Compound & Symmetry & Case & Method & Largest shift of a host atom [Å] \\
\hline
TaNbMo2P4 & P3m1 & neutral niobium self-interstitial (Nb(i)), simulation box of 48 atoms & PBEsol & 2.238 \\
Y8NSe3S3 & R-3m & neutral Y interstitial, 30-atom cell & r²SCAN & 0.340 \\
LaFeSi2 & P21/m & neutral boron interstitial (B(i)), simulation box of 32 atoms & r²SCAN & 0.221 \\
TaCo4Ag & F-43m & neutral oxygen interstitial (O(i)), simulation box of 24 atoms & r²SCAN & 0.414 \\